First-principles data

Q: What does Stillinger-Weber (force field) give for CdZn<sub>4</sub>Se<sub>4</sub>Te (R3m)?
A: The shear modulus (Hill average) is 28.92 GPa, the Young's modulus (Hill average) is 76.01 GPa, the elastic constant C11 is 125.3 GPa, the elastic constant C12 is 55.77 GPa, the elastic constant C13 is 41.45 GPa and the elastic constant C33 is 95.13 GPa.

Q: What does PET-OMat-S (machine-learned potential) give for magnesium cadmium sulfide (MgCd<sub>3</sub>S<sub>4</sub>) (P-43m)?
A: The shear modulus (Hill average) is 18.37 GPa, the Young's modulus (Hill average) is 49.47 GPa, the energy of mixing from CdS and MgS in the F-43m structure is 1.476 meV/atom, the Poisson's ratio (Hill average) is 0.347, the longitudinal speed of sound in a polycrystal is 4.418 km/s and the transverse speed of sound in a polycrystal is 2.140 km/s.

Task: estimate the MACE-MPA-0 (machine-learned potential) result for scandium zirconium oxide (Sc<sub>2</sub>ZrO) (Cmmm).
Answer: shear modulus (Hill average) 64.73 GPa, Young's modulus (Hill average) 162.9 GPa, Poisson's ratio (Hill average) 0.259, longitudinal speed of sound in a polycrystal 6.516 km/s, transverse speed of sound in a polycrystal 3.718 km/s and elastic Debye temperature 474.0 K

Task: estimate the PET-OMat-S (machine-learned potential) result for Fe₆NiPtN₂ (#225).
Answer: shear modulus (Hill average) 55.11 GPa, Young's modulus (Hill average) 148.2 GPa, highest zone-centre vibration of the computed cell 579.4 cm⁻¹, energy of mixing from Fe3PtN and Fe3NiN in the Pm-3m structure 3.636 meV/atom, Poisson's ratio (Hill average) 0.344 and longitudinal speed of sound in a polycrystal 5.030 km/s

Task: estimate the SevenNet-l3i5 (machine-learned potential) result for Cs<sub>2</sub>ZnCl<sub>4</sub>F (P4/mmm).
Answer: shear modulus (Hill average) 7.41 GPa, Young's modulus (Hill average) 18.99 GPa, elastic constant C11 19.30 GPa, elastic constant C12 8.03 GPa, elastic constant C13 12.88 GPa and elastic constant C33 30.67 GPa

Task: estimate the SevenNet-l3i5 (machine-learned potential) result for La4PSe3 (I4/mmm).
Answer: shear modulus (Hill average) 31.02 GPa, Young's modulus (Hill average) 80.82 GPa, elastic constant C11 166.5 GPa, elastic constant C12 21.75 GPa, elastic constant C13 19.63 GPa and elastic constant C33 159.4 GPa

Q: What does PET-MAD-S 1.6 (machine-learned potential) give for Mo<sub>3</sub>PtSe<sub>3</sub>STe<sub>4</sub> (Cm)?
A: The shear modulus (Hill average) is 31.25 GPa, the Young's modulus (Hill average) is 80.51 GPa, the highest zone-centre vibration of the computed cell is 412.2 cm⁻¹, the energy of mixing from Mo3PtS4Te4 and Mo3PtSe4Te4 in the R3m structure is 0.892 meV/atom, the Poisson's ratio (Hill average) is 0.288 and the longitudinal speed of sound in a polycrystal is 3.725 km/s.

Q: What does PET-OMAD-S (machine-learned potential) give for Mg<sub>2</sub>CdHgTeSe<sub>3</sub> (P1)?
A: The shear modulus (Hill average) is 12.29 GPa, the Young's modulus (Hill average) is 33.76 GPa, the highest zone-centre vibration of the computed cell is 278.9 cm⁻¹, the energy of mixing from Mg2CdHgTe4 and Mg2CdHgSe4 in the I-4 structure is 6.482 meV/atom, the Poisson's ratio (Hill average) is 0.373 and the longitudinal speed of sound in a polycrystal is 3.410 km/s.

Q: What does PET-OMat-S (machine-learned potential) give for Fe<sub>2</sub>Rh<sub>8</sub>PtAuGa<sub>4</sub> (I4/mmm)?
A: The shear modulus (Hill average) is 53.13 GPa, the Young's modulus (Hill average) is 145.4 GPa, the highest zone-centre vibration of the computed cell is 250.4 cm⁻¹, the energy of mixing from FeRh4AuGa2 and FeRh4PtGa2 in the P4/mmm structure is 5.982 meV/atom, the Poisson's ratio (Hill average) is 0.368 and the longitudinal speed of sound in a polycrystal is 4.674 km/s.

Task: estimate the MACE-MPA-0 (machine-learned potential) result for BaVNiAs2 (I-4m2).
Answer: shear modulus (Hill average) 34.34 GPa, Young's modulus (Hill average) 88.64 GPa, elastic constant C11 113.9 GPa, elastic constant C12 40.06 GPa, elastic constant C13 54.84 GPa and elastic constant C33 107.8 GPa

Task: estimate the r²SCAN result for Mn4AlC2As (P-6m2) (remark: doubtful).
Answer: shear modulus (Hill average) 84.81 GPa, Young's modulus (Hill average) 206.3 GPa, elastic constant C11 247.7 GPa, elastic constant C12 77.91 GPa, elastic constant C13 70.95 GPa and elastic constant C33 172.8 GPa

Q: What does PET-MAD-S 1.6 (machine-learned potential) give for PbCGe2Si6 (Cm)?
A: The shear modulus (Hill average) is 51.86 GPa, the Young's modulus (Hill average) is 128.3 GPa, the highest zone-centre vibration of the computed cell is 704.4 cm⁻¹, the energy of mixing from CGeSi3 and PbGeSi3 in the Imm2 structure is 78.64 meV/atom, the Poisson's ratio (Hill average) is 0.237 and the longitudinal speed of sound in a polycrystal is 5.784 km/s.